crystal  case  functional  remark  result
an O vacancy with added N near the interface of amorphous Al2O3 on amorphous InGaZnO4  2.0 Å into the amorphous Al2O3 from interface 1  HISS  one site in one model; a lower state of another sort isn't counted; a lower structure may be missing; the defect moves or rebonds away from this site; includes a wider rearrangement of the stack; an unsure charge correction; not checked against measurements  reaction energy for defect passivation using N2 molecules as source or sink of atoms, Fermi level at the middle of the amorphous InGaZnO4 band gap (exothermic negative) 0.18 eV; reaction energy for passivating the defect with NH3 and liberating 3/2 H2, Fermi level at the middle of the amorphous InGaZnO4 band gap (exothermic negative) 1.41 eV
an O vacancy with added N near the interface of amorphous SiO2 on amorphous InGaZnO4 (model 2)  2.3 Å into the amorphous InGaZnO4 from interface 1  DFT (r2SCAN)  one site in one model; the defect moves or rebonds away from this site; an unsure charge correction; a lower structure may be missing; not checked against measurements  reaction energy for defect passivation using N2 molecules as source or sink of atoms, Fermi level at the middle of the amorphous InGaZnO4 band gap (exothermic negative) 2.28 eV; reaction energy for passivating the defect with NH3 and liberating 3/2 H2, Fermi level at the middle of the amorphous InGaZnO4 band gap (exothermic negative) 3.27 eV
oxygen-vacancy–nitrogen complex near the interface of an amorphous HfO2 film on amorphous InGa3Zn2O8  5.8 angstroms inside the HfO2 (amorphous) from interface 1  HISS  one site in one model; a lower structure may be missing; includes a wider rearrangement of the stack; not checked against measurements  reaction energy for defect passivation using N2 molecules as source or sink of atoms, Fermi level at the middle of the amorphous InGa3Zn2O8 band gap (exothermic negative) 0.43 eV; reaction energy for passivating the defect with NH3 and liberating 3/2 H2, Fermi level at the middle of the amorphous InGa3Zn2O8 band gap (exothermic negative) 1.65 eV